Within r²SCAN+rVV10, MoS2 (P63/mmc) (2H structure, tensile strain applied along [0001], other strain components free to relax) is found to have a shortest interatomic distance d(Mo–S) at the highest stress for pairs that were neighbours before straining of 2.4 angstrom and a longest Mo-S distance at maximum stress among pairs that are neighbours in the undeformed lattice of 2.40 angstrom.